amorphous In-Ga-Zn oxide (In:Ga:Zn = 1:3:6), O atom (bonded to 1 Ga and 2 Zn; 3.68 Å from the defect) at interstitial H (charge -1; as a hydroxyl; nearest metals Zn at 2.4 Å, Zn at 2.4 Å, Zn at 2.6 Å, Ga at 2.7 Å and Ga at 2.8 Å) by HSE06 on r²SCAN geometries (remark: such values missed their lab check; a learned potential made the glass; metals trap two of the electrons, and in HSE06 such forms are almost never as stable as charge +1; includes a lasting rearrangement of the glass) -> quadrupole coupling C_Q of ¹⁷O 5.81 MHz
amorphous In-Ga-Zn oxide (In:Ga:Zn = 4:2:3), O atom (bonded to 1 In, 1 Ga and 2 Zn; 2.77 Å from the defect) at an O vacancy holding one H (charge +1; as H on metal; the missing O was bonded to 1 In, 1 Ga and 2 Zn; nearest metals Zn at 1.9 Å, Zn at 2.0 Å, Ga at 2.9 Å, Ga at 3.0 Å and In at 3.7 Å) by HSE06 on r²SCAN geometries (remark: such values missed their lab check; a learned potential made the glass; includes a lasting rearrangement of the glass) -> quadrupole coupling C_Q of ¹⁷O 3.39 MHz
amorphous 1:1:4 indium-gallium-zinc oxide, O atom (bonded to 4 Zn at 1.92 to 2.01 Å), defect-free, quenched sample 2 by r²SCAN with semicore states (remark: such values missed their lab check; a learned potential made the glass) -> quadrupole coupling C_Q of ¹⁷O 3.01 MHz
amorphous InGaZnO4, O atom (bonded to 2 In, 1 Ga and 1 Zn; 2.70 Å from the defect) at an O vacancy holding two H (charge 0; as two H on metals; the missing O was bonded to 1 In, 1 Ga and 1 Zn; nearest metals Ga at 1.8 Å, Zn at 2.2 Å, In at 2.3 Å, Zn at 2.8 Å and Ga at 3.6 Å) by r2SCAN meta-GGA (remark: such values missed their lab check; a learned potential made the glass; includes a lasting rearrangement of the glass) -> quadrupole coupling C_Q of ¹⁷O -3.33 MHz, field-gradient asymmetry η 0.35
amorphous 1:4:1 indium-gallium-zinc oxide, O atom (bonded to 4 Ga; to 3 Ga without the defect; 2.87 Å from the defect) at interstitial H (charge -1; as H on metal; nearest metals Ga at 1.5 Å, Zn at 1.7 Å, Ga at 2.9 Å, Ga at 3.3 Å and Ga at 3.4 Å) by LAK on r²SCAN geometries (remark: such values missed their lab check; a learned potential made the glass; usually not the lowest form at this charge) -> quadrupole coupling C_Q of ¹⁷O 4.28 MHz
amorphous 3:1:1 indium-gallium-zinc oxide, O atom (bonded to 1 In and 2 Ga; 3.05 Å from the defect) at an O vacancy (charge 0; the missing O was bonded to 3 In; nearest metals In at 1.7 Å, In at 1.8 Å, In at 2.2 Å, In at 3.2 Å and Ga at 3.6 Å) by r2SCAN meta-GGA (remark: such values missed their lab check; a learned potential made the glass) -> quadrupole coupling C_Q of ¹⁷O 3.61 MHz, field-gradient asymmetry η 0.65
amorphous 2:2:1 indium-gallium-zinc oxide, O atom (bonded to 3 In at 2.07 to 2.12 Å), defect-free, quenched sample 2 by r²SCAN with semicore states (remark: such values missed their lab check; a learned potential made the glass) -> quadrupole coupling C_Q of ¹⁷O 2.72 MHz
amorphous 2:1:3 indium-gallium-zinc oxide, O atom (bonded to 1 In, 1 Ga and 1 Zn at 1.83 to 2.08 Å), defect-free, quenched sample 1 by r²SCAN with semicore states (remark: such values missed their lab check; a learned potential made the glass) -> quadrupole coupling C_Q of ¹⁷O 5.22 MHz
amorphous 2:1:2 indium-gallium-zinc oxide, O atom (bonded to 2 In and 2 Zn at 1.95 to 2.31 Å), defect-free, quenched sample 4 by r²SCAN with semicore states (remark: such values missed their lab check; a learned potential made the glass) -> quadrupole coupling C_Q of ¹⁷O 3.41 MHz
amorphous 2:1:1 indium-gallium-zinc oxide, O atom (bonded to 3 In and 1 Ga at 1.88 to 2.45 Å), defect-free, quenched sample 3 by HSE06 on r²SCAN geometries (remark: such values missed their lab check; a learned potential made the glass) -> quadrupole coupling C_Q of ¹⁷O 2.81 MHz
amorphous Ga2O3, O atom (bonded to 3 Ga; 3.85 Å from the defect) at interstitial H (charge +1; as a hydroxyl; nearest metals Ga at 2.4 Å, Ga at 2.5 Å, Ga at 2.6 Å, Ga at 2.6 Å and Ga at 2.7 Å) by r2SCAN meta-GGA (remark: such values missed their lab check; a learned potential made the glass) -> quadrupole coupling C_Q of ¹⁷O 4.61 MHz, field-gradient asymmetry η 0.65
amorphous In-Ga-O with In:Ga = 2:1, O atom (bonded to 3 In at 2.02 to 2.39 Å), defect-free, quenched sample 1 by LAK on r²SCAN geometries (remark: such values missed their lab check; a learned potential made the glass) -> quadrupole coupling C_Q of ¹⁷O 5.12 MHz